Simulation summary

low-cristobalite SiO₂(101) (single-silanol coverage: 4.9 nm⁻²), band of the Si-O stretch of O bonded to B and Si (mixed with the B-O stretch of OH bonded to B and Hf; one mode per cell) at the reacting site after the step B-O-H* + HfCl4 → B-O-HfCl3* + HCl (earlier: BCl3 binds at O-H and loses Cl as HCl, then H2O replaces the grafted group's Cl with OH, releasing HCl (twice)), 1.6 nm² supercell
functional: rev-vdW-DF2
remark: such values missed their lab check in r2SCAN+rVV10; the product may have lower forms
harmonic wavenumber: 1037 cm-1

cleavage of the Si–N bond in the cluster model Si(OSiH₃)(NH₂)₂–NHSiH₃ of silicon oxynitride by HF₂⁻ and NH₄⁺ in water, 3 more waters included explicitly, 1 mol dm⁻³ etchant with its components already associated, proceeds associatively
functional: ωB97M-V/C-PCM//B3LYP-D4
remark: this method missed its lab check
Gibbs energy of the reactant complex relative to the separated reactants (25 °C): 38.2 kJ/mol
Gibbs energy of the first transition state relative to the separated reactants (Si-F forms, 25 °C): 43.4 kJ/mol
Gibbs energy of the first intermediate relative to the separated reactants (adduct, 25 °C): -23.5 kJ/mol
Gibbs energy of the second transition state relative to the separated reactants (2 H transfers, 25 °C): 13.4 kJ/mol
Gibbs energy of the second intermediate relative to the separated reactants (adduct, 25 °C): -14.2 kJ/mol
Gibbs energy of the third transition state relative to the separated reactants (Si-F forms, 25 °C): 15.7 kJ/mol

wurtzite AlN in P63mc, O on N's site next to Zr on Al's site, in its lowest form at each charge
functional: r²SCAN
remark: the spin is unsure; not checked against measurements
transition level above valence band (0/-1): 4.18 eV
pressure coefficient of the transition level's height above the valence band (0/-1): 27 meV/GPa
pressure coefficient of the transition level's depth below the conduction band (0/-1): 15 meV/GPa

O at an interstitial site in a-Ga₂O₃, site whose q = 0 relaxed structure is a peroxide, Ga–O distances 1.95 and 1.97 Å to one O and 1.91 and 2.03 Å to its partner, n-type limit with EF at the CBM, ½O₂ reservoir
functional: HSE
remark: a learned potential made the glass; not checked against measurements, and a related check on crystals missed; one site in one model; includes a lasting rearrangement of the glass
formation energy (charge -2): -2.35 eV

amorphous Ta₂O₅ surface with OH at an areal density of 4.7 nm⁻², surface O atom (bonded to H and Ta, and to Zr of the adsorbate; donating an H bond to O; 1.2 Å below the adsorbate-free surface's top heavy atom) beside the adsorbed product of the step O-H* + Zr(NEtMe)4 → O-Zr(NEtMe)3* + HNEtMe, surface concentration Γ = 0.79 nm⁻²
functional: PBEsol ΔSCF on r²SCAN+rVV10 geometries
remark: its lab check passed, but had no case like this; one small patch, and a learned potential made the glass; the surface is metastable, as it has a lower form; the product may have lower forms
core-level O 1s binding energy (from the vacuum level of the adsorbate-free surface, calibrated to one measured line): 536.24 eV
core-level O 1s binding-energy shift (relative to the substrate's own line): 0.90 eV

Pt₂Si in I4/mmm, isolated 0.81 nm thick (112) slab, number of atomic layers N = 4
functional: RPBE on rescaled r²SCAN geometries
remark: this method missed its lab check on elements' work functions
work function: 5.07 eV

monoclinic ZrO2 in P21/c, Hf on Zr's site next to Si on Zr's site, charge -1, spin 1/2, about C1 symmetry, nucleus: Si with 3 O at 1.66 to 1.69 Å, part of the defect and with the most spin
functional: r²SCAN on HSE06 geometries
net spin on the atom (in its Voronoi cell): 0.612 electrons

HfO₂(001) (monoclinic, hydroxylated, bridging OH at 7.6 nm⁻²), F atom (bonded to Hf of the surface; accepting an H bond from O) of reacted F2 (split into 2 × F (on Hf)), surface concentration Γ = 0.95 nm⁻²
functional: r²SCAN+rVV10
remark: other products may be lower
bond length F-Hf (to the surface): 1.99 Å
hydrogen-bond length from H to its acceptor (accepted from O): 1.67 Å
height above the adsorbate-free surface's top heavy atom: 0.3 Å

Cu in Fm-3m, pair of substitutional Si and Ti atoms on the Cu sublattice, 108-site supercell, pair separation 2.63 Å, lattice-site separation 2.53 Å, 4 common host neighbors
functional: RPBE on rescaled r²SCAN geometries
remark: the same calculation in r2SCAN missed its lab check on indium's pairs in Cu and Ag
binding energy (positive if they attract): 0.137 eV

GaN(10-10), with one NH2 on each top Ga and one H on each top N, reaction NH2* + H2S → SH* + NH3 (surface group's replacement), 0.99 nm² cell
functional: RPBE//r²SCAN+rVV10
remark: not checked against measurements; a higher saddle may lie on the way; the saddle covers only a later part of the step; the saddle covers only part of the step
reverse barrier (from the adsorbed products): 1.38 eV

amorphous mixed oxide of indium, gallium and zinc in the atomic proportions 1:1:2, O atom (bonded to 4 Zn; 2.88 Å from the defect) at interstitial H (charge -1; as a hydroxyl; nearest metals Zn at 2.4 Å, Zn at 2.5 Å, Zn at 2.6 Å, Zn at 2.7 Å and In at 2.8 Å)
functional: r²SCAN
remark: not checked against measurements; a learned potential made the glass; it may ionize in a larger cell; metals trap two of the electrons, and in HSE06 such forms are almost never as stable as charge +1; without the cell's charged background, about 0.2 eV higher per unit of positive charge; with the core hole its sign may differ
initial-state O 1s binding-energy shift (relative to its element's mean in the defect-free film): -0.19 eV
initial-state O 1s binding-energy shift (relative to the same atom without the defect): -0.24 eV

bond scission in CH₃C(CH₃)NCCH₂* to give CH₃CCH₃* and CH₂CN* on NiSi(010) with a mixed Ni–Si termination (axis convention b < a < c)
functional: rev-vdW-DF2
N-C distance in the transition state (breaking bond): 2.82 Å
magnitude of the transition state's imaginary frequency (rigid slab): 72 cm-1
net Bader charge on the adsorbate in the transition state: -2.15 e
zero-point correction to the forward barrier: -0.12 eV

β-Si3N4(0001) with 6.0 NH2 and 6.0 NH per nm², band of the bend of NH bonded to two Si (the higher in wavenumber of 2 such; 3 modes per cell) at the reacting site before the step N-H* + HfBr4 → N-HfBr3* + HBr, 1.5 nm² cell
functional: rev-vdW-DF2
remark: such values missed their lab check in r2SCAN+rVV10
harmonic wavenumber (intensity-weighted mean): 1193 cm-1

amorphous In-Ga oxide (In:Ga = 2:1), O atom (bonded to 4 In at 2.08 to 2.32 Å), defect-free, quenched sample 3
functional: r²SCAN with semicore states
remark: such values missed their lab check; a learned potential made the glass
quadrupole coupling C_Q of ¹⁷O: -0.63 MHz

Ru(0001) slab with an ordered (2×2) overlayer of O adatoms in threefold hcp positions (¼ monolayer), surface Ru atom (bonded to 9 Ru, and to 2 C of the adsorbate; 1.0 Å below the adsorbate-free surface's top heavy atom) beside intact adsorbed Pt(MeCp)Me3, surface concentration Γ = 0.99 nm⁻²
functional: PBEsol ΔSCF on r²SCAN+rVV10 geometries
remark: its lab check passed, but had no case like this; partly dissociated, with a bond stretched by over 18%
core-level Ru 3d5/2 binding energy (from the Fermi level, calibrated to one measured line): 279.64 eV
core-level Ru 3d5/2 binding-energy shift (relative to the substrate's own line): -0.35 eV

amorphous In-Ga-O with In:Ga = 1:2, O atom (bonded to 2 In and 1 Ga; to 3 In and 1 Ga without the defect; 2.45 Å from the defect) at an O vacancy holding one H (charge +1; as H on metal; the missing O was bonded to 2 In and 2 Ga; nearest metals Ga at 1.9 Å, In at 2.1 Å, In at 2.3 Å, Ga at 2.5 Å and Ga at 3.7 Å)
functional: r²SCAN
remark: not checked against measurements; a learned potential made the glass; the structure isn't a minimum in HSE06; without the cell's charged background, about 0.2 eV higher per unit of positive charge; with the core hole its sign may differ
initial-state O 1s binding-energy shift (relative to its element's mean in the defect-free film): -0.12 eV
initial-state O 1s binding-energy shift (relative to the same atom without the defect): 0.20 eV

polar orthorhombic (Pca21) HfO2 with Ba on 6.25% of the cation sites and compensating vacancies on 3.12% of the O sites, (001) film at 0% biaxial strain, one quasi-random Hf30Ba2O62 cell, uniform polarization reversal with oxygen crossing the cation planes, through Pbcm
functional: GGA-PBEsol
remark: not checked against measurements
switching barrier: 140.0 meV per formula unit
energy of the reversed state relative to the start, with the dopants left in place: 0.0 meV per formula unit
spontaneous polarization (half the charge switched along c): 61.6 μC/cm²

otherwise clean Si(001)-2×1, reaction SiHCl2* → SiHCl* + Cl* (decomposition of an adsorbed fragment; the group's Cl moves to a surface Si atom that is three or more bonds from its site, and its Si atom bonds to a surface Si atom that is two bonds from its site) at the two atoms of one dimer (Si-SiHCl2 and Si-H), 2.36 nm² cell
functional: RPBE//r²SCAN+rVV10
remark: r2SCAN+rVV10 missed its lab check on barriers; a state with two lone dangling bonds may have a lower, spin-polarized form; the reference surface relaxed to a lower form
activation barrier: 0.71 eV
reverse barrier: 1.02 eV

amorphous Ga-Zn-O with Ga:Zn = 5:1, Ga atom (bonded to 4 O; 2.80 Å from the defect) at an O vacancy (charge 0; the missing O was bonded to 3 Ga; nearest metals Ga at 1.4 Å, Ga at 1.6 Å, Ga at 2.0 Å, Ga at 2.8 Å and Zn at 3.1 Å)
functional: r²SCAN
remark: not checked against measurements; a learned potential made the glass; with the core hole its sign may differ
initial-state Ga 1s binding-energy shift (relative to its element's mean in the defect-free film): -0.43 eV
initial-state Ga 1s binding-energy shift (relative to the same atom without the defect): -0.04 eV

amorphous mixed oxide of indium, gallium and zinc in the atomic proportions 4:1:1, Zn atom (bonded to 4 O; 3.54 Å from the defect) at interstitial H (charge +1; as a hydroxyl; nearest metals Ga at 2.7 Å, In at 2.7 Å, In at 2.8 Å, In at 2.9 Å and In at 3.0 Å)
functional: HSE06 on r²SCAN geometries
remark: such values missed their lab check; a learned potential made the glass; includes a lasting rearrangement of the glass
quadrupole coupling C_Q of ⁶⁷Zn: -24.5 MHz

InMe3 adsorbed on fluorinated rutile GeO2(110), with 5.6 terminal F and 5.6 bridging F per nm², adsorbed without dissociation, 0.93/nm²
functional: RPBE-D3//r²SCAN+rVV10
remark: not checked against measurements; partly dissociated, with a bond stretched by over 18%; the gap nearly closes, so it's sensitive to the cell and method; depends on the slab's thickness; at best metastable, as a reacted form is lower in r2SCAN+rVV10
adsorption energy (negative if bound): -0.88 eV

α-Al₂O₃, carbon–vacancy defect pair (C_{O}–Va_{O}), spin-polarized, total moment 0 μB at charge state +2 and 1 μB at charge state +1, not the lowest-energy structure but a metastable one at charge state +2
functional: HISS
remark: a lower electronic state was found; one vibration describes it poorly; such values missed their lab check
Huang Rhys factor (charge +2, from the geometry of charge +1): 30
effective phonon energy (charge +2, along the +2/+1 configuration coordinate): 41 meV
Huang Rhys factor (charge +1, from the geometry of charge +2): 67
effective phonon energy (charge +1, along the +2/+1 configuration coordinate): 51 meV
emission width at 0 K (hole capture at charge +1): 0.55 eV

hexagonal La₂O₃ in P-3m1, hafnium–hafnium defect pair (Hf_{La}–Hf_{La}), charge +1, spin 1/2, about C1 symmetry, nucleus: La with 7 O at 2.38 to 2.73 Å, 3.99 Å from the atom with the most spin
functional: r²SCAN on HSE06 geometries
remark: this charge is never the stable one
net spin on the atom (in its Voronoi cell): 0.007 electrons

Si₀.₅Ge₀.₅(100)-(2×1) slab whose dimer atoms each carry one Cl, F atom (bonded to Si of the surface) of reacted XeF2 (split into Xe (with no bond to the surface), F (on Ge and Si) and F (on Si)), surface concentration Γ = 0.82 nm⁻²
functional: r²SCAN ΔSCF on r²SCAN+rVV10 geometries
remark: not checked against measurements; one random arrangement of the alloy; other products may be lower
core-level F 1s binding-energy shift (relative to F bonded to Xe in gaseous XeF2): -0.59 eV
initial-state part of the F 1s shift (relative to F bonded to Xe in gaseous XeF2): 0.75 eV
final-state (screening) part of the F 1s shift (relative to F bonded to Xe in gaseous XeF2): -1.34 eV